At the rev-vdW-DF2 level, HCOOH adsorbed on Ir(111) with an F precoverage of 11.6 nm⁻² (periodic surface cell of 1.03 square nanometres) shows a net adsorbate charge (Bader partitioning of the electron density) of 0.22 e, an adsorbate-induced work function change of -0.94 eV and a largest harmonic frequency of the adsorbed species of 3031 cm-1.
According to rev-vdW-DF2, AlI2 on Mo(321) (remark: a bond is so stretched that an adsorbate may be little more than its pieces; some starts fell apart, so it may be short-lived) has a net adsorbate charge (Bader partitioning of the electron density) of -0.17 e, a ΔΦ_ads at an area of 1.67 nm² per adsorbate of 0.23 eV and a largest harmonic frequency of the adsorbed species of 399 cm-1.
According to rev-vdW-DF2, CH3CHCHC on Co(0001) has a net adsorbate charge (Bader partitioning of the electron density) of -0.64 e, a ΔΦ_ads at an area of 0.85 nm² per adsorbate of -0.76 eV and a largest harmonic frequency of the adsorbed species of 3021 cm-1.
At the r2SCAN+rVV10 level, AlMe2Cl adsorbed on bare zinc-blende ZnS(110) (coverage 0.82 per nm², intact) shows a Bader net charge on the adsorbed molecule or its fragments of 0.09 e and a shift in the local vacuum level above the surface upon adsorption of -0.04 eV.